compound, symmetry, case, expt., functional, remark, result
SrLaAgSTe2(010), Cmcm, 14.4 Å film, -, WC, -, ionization energy 3.6 eV
Hf10In3Sb3, P-62m, -, -, DFT-HSE06, -, DOS within ~0.4 eV of E_F 0.454 states/eV per atom
Cd3Se2Te(010), Cc, 3.8 Å film, -, DFT-HSE06, -, mean nearest-neighbour (NN) spacing 2.616 Å; film thickness (nucleus to nucleus) 2.364 Å; min. internuclear distance 2.584 Å
PtS2, R-3m, "two-dimensional (2D) nanosheet, 1 layer", -, HSEsol, -, ionization energy 7.0 eV
Au2Sn(101), I4/mmm, 6.8 Å film, -, DFT-r2SCAN, -, mean nearest-neighbour (NN) spacing 2.845 Å; film thickness (nucleus to nucleus) 5.235 Å; min. internuclear distance 2.839 Å
ThIn2PbTe4, P2/m, "substitutional zinc impurity at the indium site (Zn_In) (site 1 of 2), 1 in 8", -, DFT-HSE06, -, computed largest energy gap near the Fermi level 0.378 eV; computed energy gap between occupied and unoccupied states 0.000 eV
SnPtS2Se2, C2/m, -, -, DFT (LDA), -, conduction-band effective mass 0.69 m_e
Mn5B3, Fmmm, "neutral boron monovacancy (V_B) (10-fold site), 32-atom cell, Mn-rich", -, BEEF-vdW, doubtful: it includes the strain energy of another functional's geometry, E_form 1.6 eV
ScGaN2(010), Cm, 5.1 Å film, -, HISS, -, electron affinity χ 2.2 eV
Ni2Cu, C2/c, -, -, DFT-PBEsol, -, DOS within ~0.2 eV of E_F 1.586 states/eV per atom; spin polarization ratio near the Fermi energy -73.83 %; max. atomic spin moment m_s 0.464 Bohr magnetons
ScFeCo2C, P4/mmm, "substitutional aluminum impurity at the cobalt site (Al_Co), 1 in 12", -, DFT-r2SCAN, doubtful, DOS within ~0.4 eV of E_F 0.470 states/eV per atom; spin polarization ratio near the Fermi energy -9.47 %; total magnetic moment per cell 8.65 Bohr magnetons; max. atomic spin moment m_s 1.784 Bohr magnetons
Ca4MgS5, Immm, -, -, DFT-HSE06, -, computed largest energy gap near the Fermi level 3.545 eV; computed energy gap between occupied and unoccupied states 3.545 eV
TiTaCu(100), P4/nmm, 9.5 Å film, -, DFT-r2SCAN, -, work function φ 3.6 eV
Ni3Sn2, C2/m, "substitutional arsenic impurity at the tin site (As_Sn) (6-fold site), 1 in 12", -, DFT-HSE06, -, substitution energy E_sub 0.1 eV
Ni2AuZn, P4/mmm, "substitutional mercury impurity at the zinc site (Hg_Zn), 1 in 8", -, DFT-r2SCAN, -, DOS within ~0.4 eV of E_F 0.748 states/eV per atom; spin polarization ratio near the Fermi energy -54.29 %; total magnetic moment per cell 5.555 Bohr magnetons; max. atomic spin moment m_s 0.435 Bohr magnetons
TaW2Mo(010), Immm, 8.9 Å film, -, DFT-HSE06, doubtful: it includes the strain energy of another functional's geometry, specific surface energy 3.5 J/m^2
NbW4Mo5, P4/mmm, "neutral Nb vacancy, 40-atom cell", -, vdW-DF2, -, DOS within ~0.4 eV of E_F 0.649 states/eV per atom
BaMgAuZn(11-20), R3m, 7.0 Å film, -, DFT-PBEsol, doubtful, DOS within ~0.2 eV of E_F 0.619 states/eV per atom
Ba2SrPbO5, P-42m, -, -, DFT-PBEsol, -, volume 20 Å³/atom
RuCuZn2(110), Fm-3m, 8.3 Å film, -, N12, "doubtful: the average over energy may be far from the value at the Fermi level itself, and can even change the other way", DOS within ~0.2 eV of E_F 0.481 states/eV per atom
Cr6MnFe, P4/mmm, "Ni substituting for Fe, 1 in 4", -, DFT-r2SCAN, "doubtful: the cells may be in different spin or electronic states, so their differences needn't come from the stated change", DOS within ~0.4 eV of E_F 0.509 states/eV per atom; spin polarization ratio near the Fermi energy 4.41 %; total magnetic moment per cell 8.047 Bohr magnetons
LaCoAl(010), C2/m, 8.9 Å film, -, DFT-PBEsol, -, specific surface energy 1.4 J/m^2
Nb5Ru3, P4/mmm, "(110) surface, 4.5 Å film", -, r²SCAN+SOC, -, DOS within ~0.2 eV of E_F 1.156 states/eV per atom
In2S3, P-1, "substitutional selenium impurity at the sulfur site (Se_S) (site 1 of 3), 1 in 18", "undoped In2S3 (β, I41/amd): band gap 2.0 eV (direct)", HISS, -, computed largest energy gap near the Fermi level 2.549 eV; computed energy gap between occupied and unoccupied states 2.549 eV